Calculated properties

[rev-vdW-DF2] atomic Br adsorbate on the Mo₅Si₃(110) surface with Si termination: shortest bond from adsorbate Br to surface Mo = 2.63 Å